clean amorphous InGaZnO4 surface, surface Ga atom (bonded to 4 O, and to F of the adsorbate; 0.9 Å below the adsorbate-free surface's top heavy atom) beside reacted XeF2 (split into Xe (on Zn) and 2 × F (on Ga)), surface coverage 0.86 nm⁻² by r2SCAN ΔSCF on r2SCAN+rVV10 geometries (remark: its lab check passed, but had no case like this; one small patch, and a learned potential made the glass; other products may be lower) => ΔEB(Ga 2p3/2) relative to the substrate line 0.76 eV, Ga 2p3/2 BE shift from the substrate line (initial-state part only) -0.01 eV, ΔBE_final(Ga 2p3/2) vs. substrate peak 0.77 eV